| Formula | Space group | Theory | Largest lasting moment of a d shell in the paramagnet [μB] | Largest instantaneous moment of a d shell [μB] | Mass enhancement of the quasiparticles |
|---|---|---|---|---|---|
| ruthenium bismuth oxide (Ru2BiO6) | P-31m | PBEsol+DMFT | 1.511 | 2.068 | 3.234 |